## Si diffusion along the Σ19 (331)[1-10] symmetric tilt grain boundary in fcc Al
PBEsol results
remark: the same calculation in r2SCAN missed its lab check
energy of the segregated solute minus that at its most stable site in bulk Al: -0.25 eV